Computed values

Crystal; System; Functional; Remark; Transition level above valence band of 4H-SiC (+2/0) [eV]; Transition level above valence band of 4H-SiC (+1/0) [eV]; Transition level above valence band of 4H-SiC (0/-2) [eV]
interstitial C near the interface of SiO2 on the polar faces of 4H-SiC; 1.0 Å into the amorphous SiO2 from interface 1, the Si face, (0001), of 4H-SiC against SiO2, bonded to 1 H + 1 O + 1 Si at charge +2, bonded to 1 O + 3 Si at charge -2; TASK; "one site in one model; one charge is only metastable; the defect moves or rebonds away from this site; the same calculation in HSE06 missed its lab check"; -0.21; -0.58; 3.65